First-principles data

SevenNet-0 (machine-learned potential) gives KBiNb2O6 [I-42m] a min. optical phonon freq. at Γ (imag. as negative) of -81.52 cm^-1.
PBE predicts that AuSbTe2 [R3m] (-1.5% (0001) biaxial strain, out-of-plane dimension fixed) has an average DOS within approximately ±0.2 eV of the Fermi level of 0.583 states/eV per atom, a mean Fermi velocity ⟨vF⟩ of 8.510 10⁵ m/s and a half-trace of the in-plane stress tensor (compression negative) of -1.767 GPa.
PET-OMat-S (machine-learned potential) gives ordered NbAs0.25P0.75 [C2] ((001)-plane biaxial strain: +0.8%) a V/N of 16.8 A^3/atom.
PBEsol predicts that ordered Hf0.5Ti0.5N [Pmmn] ((001)-plane biaxial strain: +3%) has an a-axis lattice constant of 3.187 Å, a unit-cell edge length b of 4.503 Å, a lattice parameter c of 6.045 Å, a ρ of 9.739 g/cm3, a mean nearest-neighbour distance of 2.171 Å and a smallest first-neighbour distance of titanium of 2.142 Å.
PBEsol predicts that Ti4W3IrSi8 [Pm] (uniaxial strain ε = +1% along [010]) has a maximum distance from Ir to its first-shell neighbors of 2.603 Å and an average lateral strain of -0.368 %.
PBEsol gives SbNbTe4 [P-6m2] (remark: doubtful: it includes the strain energy of another functional's geometry) an enthalpy of formation of -0.16 eV/atom.
EAM (force field) predicts that PtNiCu2 [R3m] has a V/N of 12.2 A^3/atom.
PBEsol gives a 2D sheet of Ga4TeSeS2 (biaxial strain ε∥ = +2%) a hole eff. mass (directional harmonic avg.) of 0.212 m_e, a strain energy per atom of 6.216 meV atom⁻¹ and an average in-plane stress (tensile positive) of 1.682 N/m.